First-principles data

| Formula | Space group | System | Theory | Remark | Highest power factor over relaxation time (300 K) [×10¹⁰ W/(m K² s)] | Highest power factor over relaxation time (600 K) [×10¹⁰ W/(m K² s)] | Highest power factor over relaxation time (900 K) [×10¹⁰ W/(m K² s)] |
|---|---|---|---|---|---|---|---|
| ZnSiAsP | I212121, orthorhombic | negative charge carriers (e⁻) | HSE06 with spin–orbit coupling | - | 7.0 | 21 | 46 |
| HgGa2Se2 | R-3m | holes | r2SCAN with spin–orbit coupling | - | 8.5 | 21 | 42 |
| Cu2HgGeSe2S2 | Fmm2, orthorhombic | negative charge carriers (e⁻) | r2SCAN with spin–orbit coupling | The undoped crystal's own electrons and holes change the coefficient by 10 μV/K or more up to 10¹⁸ per cm³ at 600 K and up to 10¹⁹ at 900 K, and the second set's often at heavier doping and lower temperature too. Those values hang on the gap, and on giving electrons and holes the same relaxation time. r2SCAN usually makes a gap too narrow. HSE06 gives these bands a gap of 0.81 eV | 3.4 | 12 | 23 |
| TaRhSi | Pnma, orthorhombic | hole carriers | r2SCAN with spin–orbit coupling | The undoped crystal's own electrons and holes change the coefficient by 10 μV/K or more up to 10²¹ per cm³ at 300 K, up to 10²¹ at 600 K and up to 10²¹ at 900 K, and the second set's often at heavier doping and lower temperature too. Those values hang on the overlap, and on giving electrons and holes the same relaxation time. HSE06 gives these bands no gap | 1.0 | 1.1 | 0.84 |